First-principles data

compound  space group  theory  remark  formation energy referenced to the C2/m phases of LiH3O2 and LiH3S2 [meV/atom]
LiH3SO  C2/m  HSE06+D3  doubtful: the cell and its end members may not have kept one structure  87.10